According to DD-PBE0 on HSE06 geometries, Ca on Al's site next to Si on Al's site in alpha-Al2O3 [R-3c] (charge -1, spin 1/2, about C1 symmetry) (remark: this charge is never the stable one) has a net unpaired spin on all aluminum atoms combined of 0.03 electrons, a net unpaired spin on all calcium atoms combined of 0.00 electrons, a net unpaired spin on all oxygen atoms combined of 0.45 electrons and a net unpaired spin on all silicon atoms combined of 0.52 electrons.